{"formula": "YZrP2", "sg": "P4/mmm, no. 123", "case": "interstitial He atom", "xc": "r2SCAN meta-GGA", "remark": "in a cell of 16 atoms", "binding energy (BE) of one additional He atom [eV]": -2.56, "ΔV on adding one He atom [Å3]": 7.9}
{"formula": "Mn2TiO5", "sg": "Cmcm", "xc": "r2SCAN+U", "modulus of elasticity in shear [GPa]": 69, "Young's modulus E [GPa]": 179}
{"formula": "MgAgAs-type HoPdSb", "xc": "HSE06 hybrid DFT", "remark": "4f levels left out", "computed band gap Eg [eV]": 0.43}
{"formula": "Pa3P4", "sg": "I-43d", "xc": "r2SCAN meta-GGA", "mass density [g/cc]": 9.52, "energy above the lowest-energy combination of other phases [meV atom⁻¹]": -27, "cohesive energy Ec [eV/atom]": 6.03, "electronic density of states at the Fermi level N(EF) [per eV per atom]": 1.37}
{"formula": "Lu3AlO6", "sg": "R-3", "xc": "DD-RSH-CAM with spin-orbit coupling", "computed band gap Eg [eV]": 7.61}
{"formula": "Cu2Zn2Ge3I12", "sg": "P-1, no. 2", "xc": "r2SCAN+rVV10", "volume per atom [Å³/atom]": 34.0}
{"formula": "Sr2PtO4", "sg": "I41/acd", "case": "(001) surface", "xc": "r2SCAN meta-GGA", "ionization potential (IP) [eV]": 2.80}
{"formula": "LiBa2Th2ONF8", "sg": "I-4m2, no. 119", "xc": "r2SCAN+rVV10", "E_f [eV/atom]": -3.97}
{"formula": "Ba3Pt2ZrO9", "sg": "P6_3/mmc, no. 194", "xc": "r2SCAN meta-GGA", "mass density [g/cc]": 8.02, "energy above the lowest-energy combination of other phases [meV atom⁻¹]": -8, "cohesive energy Ec [eV/atom]": 5.63}
{"formula": "Mg3Hf4Co4Cu3Sb7", "sg": "R3, no. 146", "xc": "r2SCAN meta-GGA", "mass density [g/cc]": 8.70, "energy above the lowest-energy combination of other phases [meV atom⁻¹]": 95, "cohesive energy Ec [eV/atom]": 4.21}
{"formula": "Y2Hf2N3", "sg": "R-3m, no. 166", "xc": "r2SCAN meta-GGA", "volume per atom [Å³/atom]": 15.0}
{"formula": "Co2MnSn", "sg": "Fm-3m", "xc": "r2SCAN meta-GGA", "mass density [g/cc]": 9.19, "energy above the lowest-energy combination of other phases [meV atom⁻¹]": -19, "cohesive energy Ec [eV/atom]": 4.12, "electronic density of states at the Fermi level N(EF) [per eV per atom]": 0.38}
{"formula": "Sc4TeSe4", "sg": "I4/m, no. 87", "xc": "r2SCAN meta-GGA", "mass density [g/cc]": 4.93, "energy above the lowest-energy combination of other phases [meV atom⁻¹]": 31, "cohesive energy Ec [eV/atom]": 4.98, "electronic density of states at the Fermi level N(EF) [per eV per atom]": 0.41}
{"formula": "BaPbS2", "sg": "C2/c, no. 15", "xc": "HSE06 hybrid DFT", "HSE06 hole complexity factor": 2.7, "smallest eigenvalue of the HSE06 hole effective mass tensor [m_e]": 0.37, "maximum effective mass of holes over all directions with the HSE06 hybrid functional [m_e]": 5.06, "minimum vertical separation between the two highest valence bands near the VBM (HSE06) [eV]": 0.16, "assured hole Fermi surface complexity factor (HSE06)": 2.7, "assured HSE06 hole DOS effective mass [m_e]": 1.06}
{"formula": "thallium hexafluoroantimonate(11-20) slab", "sg": "R-3, no. 148", "xc": "r2SCAN+rVV10", "γ_surf [J m⁻²]": 0.21}
{"formula": "FeCoNiGa(331) slab", "sg": "F-43m, no. 216", "xc": "r2SCAN meta-GGA", "γ_surf [J m⁻²]": 2.17}